First-principles data

formula & space group & case & theory & mean distance to the nearest neighbour [Å] & mean distance from the Al site to its 4 nearest neighbours [Å] \\
\hline
In$_4$Al$_4$As$_3$Sb$_5$ & Pmm2, #25 & fixed In$_4$Ga$_4$As$_3$Sb$_5$ cell & GGA-PBEsol & 2.621 & 2.605 \\